First-principles data

Calculations on aqueous [Al(C4H5NO4)(H2O)3]⁺ (octahedral, singlet, ligand bound by 1 amine N and 2 carboxyl O; ligand, in any protonation state: iminodiacetate) with ωB97M-V/SMD//B3LYP-D4 with no outer waters yield a WBI of the Al–O bond to the ligand's carboxyl group of 0.45, an Al–N(amine) Wiberg bond index of 0.32, a smallest Wiberg bond order among the Al–OH2 bonds of 0.34 and a highest Wiberg bond index (WBI) between Al and a coordinated water molecule of 0.38.

Calculations on a layer of atomic O on the Si-terminated tetragonal WSi2(112) surface (4.8 O atoms/nm²) with BEEF-vdW on rescaled rev-vdW-DF2 geometries (remark: the same calculation in rev-vdW-DF2 missed its lab check on pure metals) yield a mean adsorption energy per O atom (O taken from gaseous H2O minus H2, negative if exothermic) of -1.06 eV.

Calculations on a Ti substitutional (Ti$_\text{Cu}$) in Cu (copper) (space group Fm-3m) with PBEsol + defect scattering theory yield a dρ_0/dc (c → 0) of 11.8 μΩ cm per at.%.

Calculations on an In atom (with a share of the trapped electrons; neighbours O at 2.10, 2.21, 2.27, 2.30 and 2.36 Å; nearest metal In at 2.75 Å; 2.64 Å from the defect) at interstitial H (charge -1; as a hydroxyl; nearest metals Zn at 2.6 Å, In at 2.6 Å, Zn at 3.0 Å, In at 3.0 Å and In at 3.2 Å) in amorphous 5:1:3 indium-gallium-zinc oxide with r2SCAN ΔSCF (remark: not checked against measurements; a learned potential made the glass; it may ionize in a larger cell; metals trap two of the electrons, and in HSE06 such forms are almost never as stable as charge +1; includes a lasting rearrangement of the glass; without the cell's charged background, about 0.2 eV higher per unit of positive charge) yield an In 3d core-level shift (CLS) from the mean In binding energy in the pristine film of -0.48 eV.

Calculations on the gas-phase dissociative ionization e⁻ + SiH3Ph → SiH2Ph + H⁺ + 2 e⁻ with r2SCAN-D4//ωB97X-D3(BJ) (remark: not checked against measurements) yield a thermochemical onset at 0 K of 17.22 eV.

With RPBE//r2SCAN+rVV10, we obtain for the reaction O-H* + O-ZnEt* → (O)2Zn* + C2H6 (later ligand exchange; following O-H* + ZnEt2 → O-ZnEt* + C2H6; the grafted Zn is bonded to two O of the surface) on a-InGaZnO$_{4}$ with 6.9 OH/nm² (1.16 nm² cell) (remark: r2SCAN+rVV10 missed its lab check on barriers; a higher saddle may lie on the way; may be largely strain; one patch of a glass that a learned potential made) a ΔE‡ of 1.74 eV and a reverse reaction barrier relative to the adsorbed product state of 0.94 eV.

Calculations on a Cl substitutional on C (Cl$_\text{C}$) in 3C-carborundum (3C polytype, charge +2, spin 1/2, about Td symmetry, nucleus: Cl with 4 Si at 2.30 to 2.31 Å, part of the defect, 2.3 Å from the atom with the most spin) with hybrid DFT (HSE06) (remark: the cell is far too small for this state; the isotropic part lacks core polarization; in a test radical the isotropic part was over 25% off the all-electron value) yield a ³⁵Cl isotropic hyperfine coupling constant of 98.5 MHz and an axial part b of the chlorine-35 hyperfine interaction (where A∥ = a + 2b) of 0.00 MHz.

With scalar-relativistic CCSD(T), we obtain for the Co + Hg system (two neutral atoms in free space) (lowest electronic state found, head-on collision, by centre-of-mass energy) (remark: not checked against measurements; less sure, as one determinant describes the pair poorly) a minimum internuclear distance at a collision energy of 30 eV of 1.425 angstrom, a minimum internuclear distance at a collision energy of 100 eV of 1.132 angstrom and a minimum internuclear distance at a collision energy of 300 eV of 0.884 angstrom.

Calculations on the breaking of the B–F bond in aqueous [B(OH)$_{3}$-F]⁻ by the OH⁻ ion (3 further explicit waters, etchant at 1 mol/L, dissociative path) with r2SCAN-D4/SMD//B3LYP-D4 (remark: this method missed its lab check; continuum solvation is poor at so high a charge) yield a maximum Gibbs energy rise from the reactants or any minimum to a later transition state at 25 °C of 49.9 kJ/mol and a log10 of the reaction rate per bond in 1/s from the Eyring equation at 25 °C with 1 M etchant of 4.1.

Calculations on polar orthorhombic (Pca21) Hf$_{0.5}$Zr$_{0.5}$O$_{2}$ with Ti on 6.25% of the cation sites ((001) film at +1% biaxial strain, one quasi-random Hf15Zr15Ti2O64 cell, uniform polarization reversal with the polar and spacer layers swapping roles) with DFT-PBEsol (remark: not checked against measurements) yield an energy barrier to polarisation reversal, ΔE$_{b}$ of 27.6 meV per formula unit, an energy difference between the reversed and initial states at fixed dopant positions of -0.2 meV per formula unit and a c-axis spontaneous polarization, half the polarization change on switching of 49.1 μC/cm2.

Calculations on GaN:Si (P63mc, [Si] = 2.7×10²¹ cm⁻³, 6.25% of Ga sites) (periodic array of neutral dopants, at the undoped r2SCAN lattice, no spin-orbit coupling) with LAK on r2SCAN geometries (remark: the same calculation in HSE06 missed its lab check) yield an optical effective mass of electrons m*$_{opt}$ of 0.645 m0 and a ħω_p of 2.42 eV.

Calculations on AlMe2Cl adsorbed on a free monolayer of MoS2, with one top S in 16 missing (coverage 0.72 per nm², intact) with rev-vdW-DF2//r2SCAN+rVV10 (remark: not checked against measurements) yield an energy of adsorption from one-half of an isolated [(CH3)2AlCl]2 molecule of -0.01 eV.

With optB88-vdW//rev-vdW-DF2, we obtain for the surface reaction CH$_{3}$CH$_{2}$CH$_{2}$(ads) → CH$_{3}$CHCH$_{2}$(ads) + H(ads) on the Mo/N-terminated (001) plane of β-Mo$_{2}$N (remark: not checked against measurements) an energy of reaction with all species adsorbed separately of -0.25 eV.

With DFT-PBEsol, we obtain for yttrium and niobium co-doped HfO$_{2}$, monoclinic P21/c polymorph, 6.25% and 6.25% of cation sites respectively (clamped to the polar phase's (001) plane at +2% biaxial strain, in its own lowest orientation, one quasi-random Hf28Y2Nb2O64 cell) (remark: not checked against measurements) a ⟨ε^S⟩, static relative permittivity of 19.2, a low-frequency clamped dielectric constant normal to the film, long and twofold axes in-plane of 22.2, a direction-averaged optical permittivity of 5.03, a minimum principal static dielectric constant (clamped, constant strain) of 15.8, an intermediate principal low-frequency dielectric constant at constant strain, ionic plus electronic of 19.5 and a maximum principal value of the clamped static dielectric tensor (constant strain) of 22.3.

Calculations on a free-standing (100) nanofilm (thickness 0.45 nm) of NiSi$_{2}$ (nickel disilicide) (space group Fm-3m) (3 atomic layers, both faces Si-terminated, 300 K, current along [011]) with DFT (r2SCAN) (remark: not checked against measurements) yield a G$_{ball}$/W (ΔE$_{F}$ = -0.2 eV) of 8.37 G₀/nm, a G$_{ball}$/W (ΔE$_{F}$ = -0.1 eV) of 8.75 G₀/nm, a G$_{ball}$/W (ΔE$_{F}$ = +0.1 eV) of 8.66 G₀/nm and a G$_{ball}$/W (ΔE$_{F}$ = +0.2 eV) of 8.60 G₀/nm.

Calculations on the band of the bend of SiH bonded to three Si (4 modes per cell) at the reacting site before the step Si-H* + HfBr4 → Si-HfBr3* + HBr on H-terminated Si(100)-(2×1) (one H per dimer atom) (1.2 nm² cell) with r2SCAN+rVV10 (remark: not checked against measurements; this method's intensities are noisy on Si and Ge, and weak ones by twofold or more) yield an out-of-plane IR intensity per cell of 1.1 km/mol.

With r2SCAN+rVV10, we obtain for Al(110) + 2.2 N/nm² (adsorbed on the bare surface) (0.90 nm² cell) (remark: a rebuilt layer, which a real surface needn't reach; from a provisional projection) a mean nitrogen–aluminum ICOHP for added nitrogen that is 4-fold coordinated by aluminum and sits over 0.6 Å below at least one of those atoms of -5.11 eV and an average N-Al bond order (ICOBI) for added N bonded to 4 Al (at least one of them more than 0.6 Å above the N) of 0.58.

Calculations on the reaction O-H* + Ru(EtCp)2 → O-Ru(EtCp)* + EtCpH (Ru(EtCp)2 = bis(ethylcyclopentadienyl)ruthenium) at a full inhibitor layer of ethanol (bound by EtOH + OH* → C2H5O* + H2O; 5.4 per nm²) on a-Al$_{2}$O$_{3}$ (7.2 OH/nm²) (1.11 nm² cell) with ωB97M-V//r2SCAN+rVV10 (remark: not checked against measurements; a higher saddle may lie on the way; from a constrained structure, not a true saddle; one patch of a glass that a learned potential made; the slab has a lower form) yield an E$_{TS}$ relative to the separated reactants of 3.70 eV, an E$_{TS}$ − E$_{IS}$, with the adsorbed state as initial state (IS) of 4.60 eV and an E$_{TS}$(inhibited) − E$_{TS}$(uninhibited), each at its best site of 2.67 eV.

With HSE06+rVV10 on r2SCAN+rVV10 geometries, we obtain for one potassium atom on free-standing monolayer 1H-MoSe$_{2}$ with oxygen in place of one selenium of the upper face (where it lands from above, in a periodic sheet of 81 atoms) (remark: the spin state depends on the k-mesh) a HOMO level, with the atom-side vacuum level as zero of -3.64 eV and a LUMO energy referenced to vacuum at the atom-bearing face of -3.32 eV.

Calculations on the gas-phase dissociation SiMe2(OMe) → SiMe(OMe) + CH3 with r2SCAN-D4//ωB97X-D3(BJ) (remark: not checked against measurements) yield a D_0 of 2.29 eV.

With DFT (r2SCAN), we obtain for an O atom (bonded to 3 In; 3.58 Å from the defect) at an O vacancy holding one H (charge -1; as H on metal; the missing O was bonded to 1 In, 1 Ga and 1 Zn; nearest metals In at 2.2 Å, In at 2.6 Å, Ga at 3.3 Å, Zn at 3.6 Å and Ga at 3.8 Å) in amorphous In-Ga-Zn oxide (In:Ga:Zn = 2:1:1) (remark: not checked against measurements; a learned potential made the glass; it may ionize in a larger cell; metals trap two of the electrons, and in HSE06 such forms are almost never as stable as charge +1; includes a lasting rearrangement of the glass; without the cell's charged background, about 0.2 eV higher per unit of positive charge; with the core hole its sign may differ) an initial-state O 1s binding energy relative to the average for oxygen in the defect-free film of -0.15 eV and a ΔE$_{B}$(O 1s, initial state) with respect to the same site in the defect-free cell of 0.02 eV.

Calculations on the gas-phase reaction Cd(OtBu)2 → Cd(OtBu) + OtBu with PBE0-D3(BJ) (remark: not checked against measurements) yield a DH_298 (bond dissociation enthalpy) of 273.3 kJ/mol and a reaction entropy at 298 K and 1 bar of 184 J/(mol K).

With r2SCAN+rVV10, we obtain for Y_N in free-standing monolayer h-BN (remark: such values missed their lab check) a (+/2+) double donor level above the valence band of -0.99 eV and a Fermi-level position of the +2/+1 charge-state transition, with the vacuum level as zero of -7.03 eV.

With DFT (r2SCAN), we obtain for GaAs:Cd (F-43m, N_Cd = 6.9×10²⁰ cm⁻³, 3.12% of Ga sites) (periodic array of neutral dopants, at the undoped r2SCAN lattice, no spin-orbit coupling) (remark: not checked against measurements) a dopant scattering strength for holes 0.27 eV from the band edge at scattering vector 0.55 Å⁻¹, as rms matrix element times cell volume of 77 eV Å³.